DFT results

Q: What does hybrid DFT (HSE06) give for an Ag(i) center in alpha-calcium difluoride (at the global minimum of its migration energy profile) (remark: depends on the cell's size; not checked against measurements)?
A: The triply degenerate eigenvalue of the elastic dipole tensor (q = +1, EF = Ev, > 0 for dilatation of the crystal) is 9.2 eV.

Q: What does DFT-PBEsol give for a Hf(i) center in gallium(III) phosphide (at the global minimum of its migration energy profile) (remark: not checked against measurements)?
A: The triply degenerate eigenvalue of the elastic dipole tensor (q = +4, EF = Ev, > 0 for dilatation of the crystal) is 18.3 eV.

Task: estimate the hybrid DFT (HSE06) result for a Sn(i) center in aluminium arsenide (at the global minimum of its migration energy profile) (remark: a rival form or path lies close; not checked against measurements).
Answer: triply degenerate eigenvalue of the elastic dipole tensor (q = +2, EF = Ev, > 0 for dilatation of the crystal) 12.3 eV

Task: estimate the hybrid DFT (HSE06) result for a Fe(Ge) center in germanium (most stable geometry for each charge state) (remark: the spin is unsure).
Answer: triply degenerate eigenvalue of the elastic dipole tensor (q = -1, EF = Ev, > 0 for dilatation of the crystal) 0.9 eV

Task: estimate the hybrid DFT (HSE06) result for a W(Ga) center in gallium(III) arsenide (most stable geometry for each charge state).
Answer: triply degenerate eigenvalue of the elastic dipole tensor (q = +1, EF = Ev, > 0 for dilatation of the crystal) 2.3 eV

Task: estimate the hybrid DFT (HSE06) result for a V(Te) center in zinc telluride (most stable geometry for each charge state) (remark: not checked against measurements).
Answer: triply degenerate eigenvalue of the elastic dipole tensor (q = +2, EF = Ev, > 0 for dilatation of the crystal) 9.4 eV

Q: What does RPBE give for a Sb(Co) center in cubic cobalt metal (space group #225) (remark: this method missed its lab check)?
A: The isotropic elastic dipole (positive for lattice expansion) is 10.1 eV.

Task: estimate the DD-r2SCAN result for an Os(In) center in indium(III) phosphide (most stable geometry for each charge state).
Answer: triply degenerate eigenvalue of the elastic dipole tensor (q = +1, EF = Ev, > 0 for dilatation of the crystal) -6.5 eV

Q: What does DD-r2SCAN give for a Ge(Zn) center in zinc(II) selenide (most stable geometry for each charge state) (remark: not checked against measurements)?
A: The triply degenerate eigenvalue of the elastic dipole tensor (q = +1, EF = Ev, > 0 for dilatation of the crystal) is 4.9 eV.

Q: What does hybrid DFT (HSE06) give for a Mn(i) center in 3C-carborundum (space group #216) (at the global minimum of its migration energy profile) (remark: not checked against measurements)?
A: The triply degenerate eigenvalue of the elastic dipole tensor (q = +1, EF = Ev, > 0 for dilatation of the crystal) is 10.9 eV.

Q: What does DFT (r2SCAN) give for a Cl(i) center in zinc blende ZnS (at the global minimum of its migration energy profile) (remark: not checked against measurements)?
A: The triply degenerate eigenvalue of the elastic dipole tensor (q = -1, EF = Ev, > 0 for dilatation of the crystal) is 13.4 eV.

Task: estimate the DD-r2SCAN result for a Cu(Cd) center in cadmium(II) telluride (most stable geometry for each charge state) (remark: not checked against measurements).
Answer: triply degenerate eigenvalue of the elastic dipole tensor (q = -1, EF = Ev, > 0 for dilatation of the crystal) -6.2 eV